Simulation summary

the reaction of Sc(OH)2(H2O)–OSc(OH)2(H2O) (model compound for Sc2O3) with HF and the H3O⁺ ion that cleaves the Sc–O linkage in water (3 additional explicit water molecules, 1 M preassociated etchant, incoming ligand binds to the metal first) was studied in r2SCAN-D4/SMD//B3LYP-D4 (remark: this method missed its lab check; the change with temperature is unreliable; the metal has fewer neighbors than in many solids, so may react far more easily than its film; the metal may hold too few waters; ωB97M-V's barriers on metals are below measured ones; forms with a further bridge, which can be much lower, were left out), where its log10(k_Eyring/s⁻¹) per bond at 80 °C with 1 mol/L pre-associated etchant equals 6.0. Within r2SCAN molecular dynamics, the recoil ejection of Ge from the surface of bare p(2×2) buckled-dimer (100) surface of germanium modified by adding 0.8 oxygen atoms per square nanometer (outward kick perpendicular to the surface on the Ge atom (2 Ge-Ge plus 1 Ge-O surface bonds, 0.07 Å below the top atom), 1.28 nm² supercell at 0 K, one trajectory after 6.258 eV recoil) is found to have a GeO desorption angle, measured from the normal as it comes clear of 66 °, an E∥ of GeO as it clears the surface of 1.30 eV, an E_kin (rot. + vib.) of the outgoing GeO as it escapes the surface of 0.21 eV, an E_kin of the slab at the instant the ejected GeO clears the surface of 0.28 eV and a largest slab-atom displacement at the moment the ejected GeO comes clear of 1.41 angstrom. A C substitutional on O paired with a La substitutional on Hf in m-hafnium oxide (charge -2, spin 1/2, on the O site with 4 Hf at a mean 2.20 Å, about C1 symmetry, nucleus: O with 4 Hf at 2.09 to 2.34 Å, 2.65 Å from the atom with the most spin) was studied in PBEsol on HSE06 geometries, where its isotropic ¹⁷O HFCC equals -17.5 MHz, its ¹⁷O dipolar hyperfine coupling T (A∥ = a_iso + 2T) equals -5.18 MHz and its spin-up minus spin-down electron count in the atom's Voronoi cell equals 0.037 electrons. the gas-phase silylation Hf(N(CH3)2)3Cp + Si2H6 → Hf(N(CH3)2)2(SiH3)Cp + SiH3N(CH3)2 was studied in ωB97X-D3(BJ), where its entropy of activation at 298 K and 1 bar (singlet pathway, from separated reactants) equals -236.1 J/(mol K) and its ΔE_ZPE (singlet TS minus separated reactants) equals 20.8 kJ mol⁻¹. One impact of a neutral 25 eV Kr atom on (2×1)-reconstructed silicon (100) surface with one hydrogen atom bonded to each dimer atom (normal incidence, impact parameter 1.92 Å to Si (1.2 Å below the top) and 0.14 Å to another Si (2.5 Å below the top), slab at 0 K, at the instant of peak force on the projectile) was studied in r2SCAN (remark: not checked against measurements; one trajectory, not a mean), where its potential energy relative to the slab at rest and the projectile at infinity equals 11.13 eV. Within DD-PBE0, substitutional Cl at the O site in low-density amorphous InGaZnO4 (ρ = 5.53 g/cm³) (O site, original bond lengths Zn–O 2.07 Å, In–O 2.09 Å, In–O 2.15 Å, Zn–O 2.17 Å) (remark: a learned potential made the glass; not checked against measurements; one site in one model; includes a lasting rearrangement of the glass) is found to have a Fermi level, counted upwards from the conduction band minimum, at which the ion takes two electrons and parts into a neutral O vacancy and a distant ion (charge +1) of -0.09 eV. Within HSE06, C_Hf near the a-HfO2/a-SiO2 interface (7-coordinated site (all O) in amorphous SiO2, 0.1 Å away from interface 2) (remark: one site in one model; this method missed its lab check) is found to have a one third of the trace of the 177Hf hyperfine tensor A, atom with the most spin, charge state -1 of 65.6 MHz. The etch step (*O)2Si(OH)2 + HF(g) + NH3(g) → (*O)2SiF(OH) + H2O(g) + NH3(g) (HF replacing OH, with NH3 as the proton's relay) on amorphous SiO2 slab with an areal density of 4.1 OH per nm² (1.45 nm² cell, Si site starting with 1.60, 1.63, 1.64 and 1.64 Å bonds to O) was studied in r2SCAN+rVV10 (remark: not checked against measurements; a proton is already shared or passed in the adsorbed state; one patch of a glass that a learned potential made; one site of one small amorphous model; the surface is metastable, as it has a lower form), where its total binding energy of the two co-adsorbed molecules before reaction (negative if bound) equals -1.83 eV.